Simulation summary

1. low-cristobalite SiO₂(101) (single-silanol coverage: 4.9 nm⁻²), band of the skeletal bend at CH bonded to two C and Ir (mixed with the antisymmetric Ir-C stretch of CH bonded to two C and Ir; skeletal bend at Ir bonded to four C and O; the 4th highest in wavenumber of 4 such; one mode per cell) at the reacting site after the step O-H* + Ir(MeCp)(chd) → O-Ir(chd)* + MeCpH (chd = 1,3-cyclohexadiene), A_cell = 1.6 nm²: rev-vdW-DF2 (remark: not checked against measurements; the product may have lower forms) infrared intensity per cell for polarization perpendicular to the surface 1.8 km/mol
2. Si(100)-(2×1), with one H on each dimer atom, band of the C-C stretch of CH bonded to two C and Hf (2 modes per cell) at the reacting site after the step Si-H* + HfCp(NMe2)3 → Si-Hf(C5H5)(NMe2)2* + HNMe2, 1.2 nm² cell: PBEsol (remark: not checked against measurements; the product may have lower forms) infrared intensity per cell for polarization perpendicular to the surface 0.5 km/mol